Calculated properties

Crystal & Space group & Theory & Result & observed \\
\hline
LaEuN3 & Cmcm & r²SCAN & mass per unit volume 7.03 g cm⁻³; cohesion energy 5.17 eV/atom; DOS at the Fermi level 0.378 per eV per atom & - \\
triclinic TaW2Mo & P1 & r²SCAN & mass per unit volume 16.44 g cm⁻³; decomposition energy (negative if stable) 11 meV per atom; cohesion energy 7.50 eV/atom; DOS at the Fermi level 0.34 per eV per atom & - \\
trigonal InSnNb2S4 & P-3m1 & r²SCAN+rVV10 & mass per unit volume 5.58 g cm⁻³; decomposition energy (negative if stable) 58 meV per atom; cohesion energy 4.98 eV/atom; DOS at the Fermi level 0.34 per eV per atom & - \\
Al3O3N & R-3m & r²SCAN & mass per unit volume 3.74 g cm⁻³; decomposition energy (negative if stable) 58 meV per atom; cohesion energy 6.21 eV/atom & Al3O3N (cubic, Fd-3m): density = 3.78 g/cm³ (calculated from lattice parameter) \\
Lu2Zr2O7 & C2/m & r²SCAN & mass per unit volume 6.17 g cm⁻³; decomposition energy (negative if stable) 133 meV per atom; cohesion energy 7.31 eV/atom & - \\
monoclinic Lu2S3 & C2/m & r²SCAN+D4 & mass per unit volume 6.21 g cm⁻³; decomposition energy (negative if stable) 58 meV per atom & Lu2S3 (corundum, R-3c): density = 6.26 g/cm³ \\
monoclinic LiSrCu & C2/m & r²SCAN & mass per unit volume 3.25 g cm⁻³; cohesion energy 2.43 eV/atom; DOS at the Fermi level 0.549 per eV per atom & - \\
rhombohedral CsYTe2 & R-3m & r²SCAN+rVV10 & mass per unit volume 5.09 g cm⁻³; decomposition energy (negative if stable) -88 meV per atom; cohesion energy 4.20 eV/atom & - \\
rhombohedral ordered In0.25Ga0.75Te & R3m & r²SCAN+rVV10 & mass per unit volume 5.47 g cm⁻³; decomposition energy (negative if stable) 18 meV per atom; cohesion energy 3.12 eV/atom & - \\
cubic K4SnSe4 & P-43n & r²SCAN+rVV10 & mass per unit volume 3.23 g cm⁻³; decomposition energy (negative if stable) -42 meV per atom; cohesion energy 3.20 eV/atom & K4SnSe4 (orthorhombic): density = 3.13 g/cm³ (single crystal, calculated from X-ray cell) \\
monoclinic NaGeSiN3 & Cc & r²SCAN+rVV10 & mass per unit volume 4.11 g cm⁻³; decomposition energy (negative if stable) 143 meV per atom; cohesion energy 4.76 eV/atom & - \\
tetragonal Ti6PdZn & P4mm & r²SCAN+rVV10 & mass per unit volume 5.87 g cm⁻³; decomposition energy (negative if stable) 33 meV per atom; cohesion energy 4.66 eV/atom; DOS at the Fermi level 1.02 per eV per atom & - \\
Y4Cd3F18 & I-43m & r²SCAN & mass per unit volume 5.64 g cm⁻³; decomposition energy (negative if stable) 62 meV per atom & - \\
Cu6PtO8 & P-1 & r²SCAN+U & mass per unit volume 7.26 g cm⁻³; decomposition energy (negative if stable) 35 meV per atom & - \\
hexagonal Y5Ge3C & P63/mcm & PBEsol & mass per unit volume 5.72 g cm⁻³; DOS at the Fermi level 0.81 per eV per atom & - \\
tetragonal KNi10Ge5 & P4/m & r²SCAN & mass per unit volume 7.03 g cm⁻³; decomposition energy (negative if stable) 65 meV per atom; cohesion energy 4.37 eV/atom; DOS at the Fermi level 0.53 per eV per atom & - \\